| Crystal | Space group | Case | Theory | Result |
|---|---|---|---|---|
| orthorhombic ordered Sn0.5Ge0.5O2 | Cmmm, No. 65 | 1 + 1 superlattice | HSE06 | avg. distance from Ge to its 6 NNs 1.914 Å |
| monoclinic PdIr2CoGe4 | Pm, No. 6 | - | r²SCAN | avg. distance from Ge to its 6 NNs 2.511 Å |
| monoclinic ordered CaPdAlSi0.5Ge0.5 | Pm, No. 6 | 2 + 2 superlattice | r²SCAN | avg. distance from Ge to its 6 NNs 2.721 Å; avg. distance from Si to its 6 NNs 2.638 Å |
| monoclinic GaNi4Sr2Ge | P21/m, No. 11 | 2 + 2 superlattice | r²SCAN | avg. distance from Ge to its 6 NNs 2.388 Å; avg. distance from Ga to its 6 NNs 2.405 Å |
| orthorhombic ordered CoZnSn0.5Ge0.5 | Amm2, No. 38 | 1 + 1 superlattice | r²SCAN | avg. distance from Ge to its 6 NNs 2.517 Å |